Computed values

YbBiO4 in I41/amd, No. 141 / PBEsol (remark: doubtful: the cell is unstable against strain in DFT) / elastic stiffness c11: 204.3 GPa / elastic stiffness c12: 53.71 GPa / elastic stiffness c13: 94.18 GPa / elastic stiffness c33: 304.2 GPa / elastic stiffness c44: 49.26 GPa
CsGa6 in Pm-3m, No. 221 / SevenNet-l3i5 (machine-learned potential) / elastic stiffness c11: 38.38 GPa / elastic stiffness c12: 14.37 GPa / elastic stiffness c44: -3.17 GPa
NiHg3 in Pm-3m, No. 221 / PET-OMat-S (machine-learned potential) / elastic stiffness c11: 79.83 GPa / elastic stiffness c12: 72.40 GPa / elastic stiffness c44: 0.27 GPa
Mg2TaO3 in P-3m1, No. 164 / SevenNet-0 (machine-learned potential) / elastic stiffness c11: 287.1 GPa / elastic stiffness c12: 196.2 GPa / elastic stiffness c13: 110.7 GPa / elastic stiffness c33: 314.1 GPa / elastic stiffness c44: 12.97 GPa
NiNb in Pm-3m, No. 221 / LDA (remark: doubtful: the cell is unstable against strain in DFT) / elastic stiffness c11: 164.7 GPa / elastic stiffness c12: 254.2 GPa / elastic stiffness c44: 31.11 GPa
PtCu3Al4 in Im-3m, No. 229 / EAM (force field) / elastic stiffness c11: 79.18 GPa / elastic stiffness c12: 101.4 GPa / elastic stiffness c44: 53.67 GPa
Al4Co5 in I4/mmm, No. 139 / MACE-MPA-0 (machine-learned potential) (remark: doubtful: the cell is unstable against strain in DFT) / elastic stiffness c11: 103.0 GPa / elastic stiffness c12: 240.7 GPa / elastic stiffness c13: 145.4 GPa / elastic stiffness c33: 211.0 GPa / elastic stiffness c44: 131.5 GPa
InMoN2 in R-3m, No. 166 / PET-OMAD-S (machine-learned potential) / elastic stiffness c11: 291.3 GPa / elastic stiffness c12: 84.39 GPa / elastic stiffness c13: 31.01 GPa / elastic stiffness c33: 126.2 GPa / elastic stiffness c44: -6.57 GPa
Li4PtO4 in I4/m, No. 87 / r2SCAN (remark: doubtful: the cell is unstable against strain in DFT) / elastic stiffness c11: 33.17 GPa / elastic stiffness c12: 45.71 GPa / elastic stiffness c13: 68.02 GPa / elastic stiffness c33: 141.7 GPa / elastic stiffness c44: 34.89 GPa
WPtNi2Al4 in R3m, No. 160 / EAM (force field) / elastic stiffness c11: 74.09 GPa / elastic stiffness c12: 104.5 GPa / elastic stiffness c13: 44.49 GPa / elastic stiffness c33: 147.3 GPa / elastic stiffness c44: -11.42 GPa
PtAu2InBi in P3m1, No. 156 / MACE-MPA-0 (machine-learned potential) / elastic stiffness c11: 63.82 GPa / elastic stiffness c12: 76.29 GPa / elastic stiffness c13: 47.11 GPa / elastic stiffness c33: 64.76 GPa / elastic stiffness c44: -7.73 GPa
Nb5Zn in P4/mmm, No. 123 / MACE-MPA-0 (machine-learned potential) (remark: doubtful: the cell is unstable against strain in DFT) / elastic stiffness c11: 245.4 GPa / elastic stiffness c12: 136.9 GPa / elastic stiffness c13: 108.4 GPa / elastic stiffness c33: 294.4 GPa / elastic stiffness c44: 25.30 GPa
IrCo in Pm-3m, No. 221 / PET-OMat-S (machine-learned potential) (remark: not the ground state) / elastic stiffness c11: 98.77 GPa / elastic stiffness c12: 230.2 GPa / elastic stiffness c44: 152.6 GPa
La5CoSn in P4/mmm / MACE-MPA-0 (machine-learned potential) / elastic stiffness c11: 52.40 GPa / elastic stiffness c12: 42.56 GPa / elastic stiffness c13: 28.21 GPa / elastic stiffness c33: 64.37 GPa / elastic stiffness c44: -30.30 GPa
VRhAu in I4mm, No. 107 / MACE-MPA-0 (machine-learned potential) / elastic stiffness c11: 142.1 GPa / elastic stiffness c12: 163.8 GPa / elastic stiffness c13: 134.6 GPa / elastic stiffness c33: 147.0 GPa / elastic stiffness c44: 66.62 GPa
Ni3P in P6322, No. 182 / MACE-MPA-0 (machine-learned potential) / elastic stiffness c11: -3399 GPa / elastic stiffness c12: 3739 GPa / elastic stiffness c13: 127.2 GPa / elastic stiffness c33: 136.8 GPa / elastic stiffness c44: -16.53 GPa
BaTiP2 in P4/nmm, No. 129 / PET-OMat-S (machine-learned potential) / elastic stiffness c11: 80.87 GPa / elastic stiffness c12: 82.17 GPa / elastic stiffness c13: 22.82 GPa / elastic stiffness c33: 87.79 GPa / elastic stiffness c44: 13.21 GPa
ScZn4As2 in P42/mnm, No. 136 / MACE-MPA-0 (machine-learned potential) / elastic stiffness c11: 47.03 GPa / elastic stiffness c12: 69.11 GPa / elastic stiffness c13: 47.78 GPa / elastic stiffness c33: 91.29 GPa / elastic stiffness c44: -27.16 GPa
NaBrF6 in R-3m / PET-MAD-S 1.6 (machine-learned potential) (remark: doubtful: the cell is unstable against strain in DFT) / elastic stiffness c11: 10.70 GPa / elastic stiffness c12: 44.01 GPa / elastic stiffness c13: 20.61 GPa / elastic stiffness c33: 62.79 GPa / elastic stiffness c44: 10.32 GPa
Ni6In in R-3, No. 148 / PET-OMat-S (machine-learned potential) / elastic stiffness c11: 276.8 GPa / elastic stiffness c12: 136.5 GPa / elastic stiffness c13: 97.32 GPa / elastic stiffness c33: 274.2 GPa / elastic stiffness c44: 27.79 GPa
face-centered cubic Ta / r2SCAN (remark: doubtful: the cell is unstable against strain in DFT) / elastic stiffness c11: 132.8 GPa / elastic stiffness c12: 232.8 GPa / elastic stiffness c44: 82.45 GPa
Cu3AsSe3 in R3c, No. 161 / SevenNet-l3i5 (machine-learned potential) / elastic stiffness c11: 29.55 GPa / elastic stiffness c12: 14.74 GPa / elastic stiffness c13: -4.27 GPa / elastic stiffness c33: -3.94 GPa / elastic stiffness c44: 12.40 GPa
CoIr4Zn in P4/mmm / PBEsol / elastic stiffness c11: 561.9 GPa / elastic stiffness c12: 148.7 GPa / elastic stiffness c13: 197.4 GPa / elastic stiffness c33: 383.9 GPa / elastic stiffness c44: 144.1 GPa / Hill-averaged Poisson ratio: 0.279
TiFeO3 in R-3c / MACE-MPA-0 (machine-learned potential) (remark: not the ground state; doubtful: it relaxed to a cell whose proportions differ from the given one's by over 8%) / elastic stiffness c11: 128.0 GPa / elastic stiffness c12: 253.7 GPa / elastic stiffness c13: 92.68 GPa / elastic stiffness c33: 133.2 GPa / elastic stiffness c44: 17.16 GPa